Simulation summary

At the HISS level, interstitial Fe in α-quartz SiO2 (P3221) (net spin 3 μB at charge -1 and 2 μB at charge -2, in a metastable form at charge -2) (remark: one vibration describes it poorly; such values missed their lab check) shows a dimensionless Huang–Rhys coupling constant S for the defect relaxing in charge state -1 from its charge -2 geometry of 41, a 1D effective phonon energy ħΩ, charge -1, -1/-2 CCD of 31 meV, a 1D effective phonon energy ħΩ, charge -2, -1/-2 CCD of 30 meV and a spectral width of the emission at T = 0 K (h⁺ capture, initial q = -2) of 0.50 eV.